## rutile GeO2 (P42/mnm), (100) surface, 4.4 Å film
DFT-r2SCAN results
ionization energy: 9.02 eV

## Cs2ReCl6 (cesium rhenium chloride) (Fm-3m)
DFT-HSE06 results
remark: doubtful: the run may have ended in a false, metastable or unconverged electronic or spin state
calculated widest gap near the Fermi level: 1.488 eV
calculated gap between filled and empty levels: 1.488 eV
largest spin moment on one atom: 1.879 μB